First-principles data

r²SCAN gives the Mössbauer hyperfine parameters of 237Np in NpCeN3 in Pnma a Np isomer shift relative to NpAl2 of -49 mm/s.

r2SCAN+rVV10 gives the Mössbauer hyperfine parameters of 237Np in Np2TlRb3Te6 in C2/m a Np isomer shift relative to NpAl2 of 10 mm/s.